DFT results

| compound | space group | theory | remark | mean atomic volume [Å3/atom] |
|---|---|---|---|---|
| orthorhombic Ti2TaMoCo12 | Fmm2 | r²SCAN | doubtful | 11.9 |